Simulation summary

crystal  system  method  remark  net s spin on the atom (in its PAW sphere) [electrons]  net p spin on the atom (in its PAW sphere) [electrons]
a-InGaZnO$_4$ model prepared by cooling at 270 K/ps  O atom (neighbours Ga at 1.82 Å (which has 3 O), Zn at 2.07 Å (4 O), Zn at 2.12 Å (5 O), In at 2.38 Å (6 O); 2.65 Å from the defect) at an O vacancy (charge +1; the missing O was bonded to 2 Ga and 1 Zn; nearest metals Ga at 1.8 Å, Ga at 2.0 Å, Zn at 2.5 Å, Zn at 3.1 Å and In at 3.3 Å)  r2SCAN  a learned potential made the glass; this form is never the stable one in HSE06  0.004  0.079